Zn3Mg8O11 in R-3m, rhombohedral | hybrid DFT (HSE06) | volume 9 Å³ per atom
IrFeSc2 in Fm-3m, cubic | DFT (r2SCAN) | density 8.43 g/cm³ | cohesive energy 5.51 eV/atom | states at Fermi level 0.315 per eV per atom
α-W2ZrO8 | DFT (r2SCAN) | net moment 0.0 μB per atom
Sr19SiO20 in P21, monoclinic | DFT (r2SCAN) | energy of formation -2.9 eV per atom